Calculated properties

[r²SCAN with HSE06 band edges] RuMo2Se4 (space group P-1), Br on Se's site, site 2i at 0.28 0.79 0.78: transition level above valence band (+1/0) = 0.88 eV, transition level below conduction band (+1/0) = 0.03 eV
[r²SCAN with HSE06 band edges] zinc-blende beryllium telluride, copper substituting for beryllium: transition level above valence band (0/-1) = 0.48 eV, transition level below conduction band (0/-1) = 2.22 eV
[r²SCAN+rVV10 with HSE06 band edges] HgCd3Cl8 (space group R-3m), oxygen substituting for chlorine, site multiplicity 18, Wyckoff letter h, frac. coords 0.16 0.84 0.58: transition level above valence band (+2/+1) = 0.05 eV, transition level below conduction band (+2/+1) = 3.73 eV, transition level above valence band (0/-1) = 1.66 eV, transition level below conduction band (0/-1) = 2.12 eV
[r2SCAN] beta-Ga2O3 (space group C2/m), F on O's site next to a vacancy of O: transition level above valence band (+3/+1) = 1.31 eV
[HSE06] RbOH·H2O (space group Cmc21), N on O's site, site 4a at 0 0.47 0.1: transition level above valence band (+1/0) = 1.63 eV, transition level below conduction band (+1/0) = 4.51 eV, transition level above valence band (0/-1) = 2.27 eV, transition level below conduction band (0/-1) = 3.87 eV
[DD-RSH-CAM] Zn5SeS4 (space group I-4m2), interstitial hydrogen atom: transition level above valence band (+1/-1) = 2.38 eV, transition level below conduction band (+1/-1) = 1.32 eV
[HSE06] Hf3TiO8 (space group P-1), niobium substituting for hafnium, lattice site 2i, frac. coords [0.22, 0.79, 0.77] (remark: further charges may be stable): transition level above valence band (+1/0) = 3.75 eV, transition level below conduction band (+1/0) = 0.91 eV
[r²SCAN with HSE06 band edges] copper thiophosphate (Cu3PS4) (space group Pmn2_1), vanadium substituting for copper, at (0, 0.15, 0), Wyckoff 2a: transition level above valence band (-1/-2) = 2.18 eV, transition level below conduction band (-1/-2) = 0.06 eV